Computed values

formula	case	experiment	method	hole mass (harmonic mean over directions) [m_e]	energy relative to the unstrained cell [meV/atom]	mean in-plane stress, positive in tension [GPa]
chalcopyrite-type ZnSiP2	biaxially strained by +1.6% in the (001) plane, cell otherwise fixed	unstrained ZnSiP2 (I-42d): hole mass 0.4 m_e (300 K, Hall effect)	DFT (PBEsol)	0.260	5.763	3.098